| compound | system | theory | H–N distance (bond formed in the reaction) [angstrom] | Mayer bond order of the H–N bond formed in the reaction |
|---|---|---|---|---|
| the product complex of the gas-phase protolysis Zr(N(CH3)2)4 + HI → Zr(N(CH3)2)3I + HN(CH3)2 | singlet | ωB97X-D3(BJ) | 1.02 | 0.94 |